Calculated properties

LDA on r²SCAN+rVV10 geometries gives the (110) 180° domain wall in orthorhombic Pca21 HfO₂ (a twin that exchanges a and b, by the operation (b,a,-c)) (remark: not checked against measurements) a wall energy of 564.8 mJ/m² and a barrier for the whole wall to move one step, with oxygen staying in its cation tetrahedron of 106.7 mJ/m².
HSE06 on r²SCAN+rVV10 geometries gives the 180° domain wall on (110) in polar orthorhombic (Pca21) ZrO2 (with the tetragonal pattern reversed and the polar layers in register) (remark: not checked against measurements) a wall energy of 199.8 mJ/m² and a collective domain-wall motion barrier (one step, O crossing the cation plane) of 44.2 mJ/m².
HSE06 on r²SCAN+rVV10 geometries predicts that the 180° domain wall on the (314̄0) plane in wurtzite GaN (array of kinks spaced 3.5 cells apart on an IDB*, wall moves as the kinks move, -4% equibiaxial strain in the (0001) plane) (remark: not checked against measurements) has a wall energy of 430.2 mJ/m² and a domain-wall motion barrier per unit wall area of 215.7 mJ/m².
GGA-PBEsol predicts that the 180° domain wall on (10-10) in wurtzite ZnO (the zigzag inversion boundary IDB*, at +3% biaxial strain across the polar axis) (remark: not checked against measurements) has a wall energy of 129.4 mJ/m², a domain-wall motion barrier per unit wall area of 145.2 mJ/m² and a ΔP between the adjacent domains of 145.6 μC/cm².
GGA-PBEsol gives the head-to-tail 90° domain wall on (101) in polar orthorhombic (Pca21) Hf0.5Zr0.5O2 (a twin that exchanges a and c, by the operation (c,-b,a), cations ordered in planes that alternate along b) (remark: not checked against measurements) a wall energy of 557.5 mJ/m², a barrier for the whole wall to move one step, with oxygen staying in its cation tetrahedron of 88.9 mJ/m² and a cross-wall polarization change (O staying in its cation tetrahedron) of 75.7 μC/cm².